{"compound": "HgMo6S8 Chevrel phase", "method": "r²SCAN, from the optical spectrum", "plasma frequency ω_p of the free electrons [eV]": 1.73}
{"compound": "tetragonal Li2Ga3", "space_group": "P4/mbm", "system": "wavelength: 300, thickness: 10", "method": "PBEsol, from the optical spectrum", "plasma frequency ω_p of the free electrons [eV]": 6.84}
{"compound": "trigonal Li2H", "space_group": "P-3m1", "method": "r²SCAN, from the optical spectrum", "plasma frequency ω_p of the free electrons [eV]": 4.80}
{"compound": "AuIn2", "space_group": "Fm-3m", "method": "r²SCAN, from the optical spectrum", "plasma frequency ω_p of the free electrons [eV]": 7.55}
{"compound": "Sn3Sb2Te3", "space_group": "P4/mmm", "method": "r²SCAN, from the optical spectrum", "plasma frequency ω_p of the free electrons [eV]": 2.04}
{"compound": "Ca3PdGa5", "space_group": "P-62m", "method": "r²SCAN, from the optical spectrum", "plasma frequency ω_p of the free electrons [eV]": 5.21}
{"compound": "hexagonal La3ScBi2Sb3", "space_group": "P63/mcm", "system": "wavelength: 633, thickness: 10", "method": "r²SCAN+rVV10, from the optical spectrum", "plasma frequency ω_p of the free electrons [eV]": 3.73}
{"compound": "ThAsTe", "space_group": "P4/nmm", "method": "r²SCAN+rVV10, from the optical spectrum", "plasma frequency ω_p of the free electrons [eV]": 4.49}
{"compound": "tetragonal Hf4CuP", "space_group": "P4/mcc", "method": "r²SCAN+rVV10, from the optical spectrum", "plasma frequency ω_p of the free electrons [eV]": 3.29}
{"compound": "orthorhombic LiMg4Au5Ge5", "space_group": "Imm2", "method": "r²SCAN, from the optical spectrum", "plasma frequency ω_p of the free electrons [eV]": 5.98}
{"compound": "trigonal Ca4Hf5N8", "space_group": "P-3m1", "method": "r²SCAN+rVV10, from the optical spectrum", "plasma frequency ω_p of the free electrons [eV]": 3.56}
{"compound": "orthorhombic CaCu3Zn2", "space_group": "Cmmm", "system": "wavelength: 800, thickness: 10", "method": "PBEsol, from the optical spectrum", "plasma frequency ω_p of the free electrons [eV]": 7.09}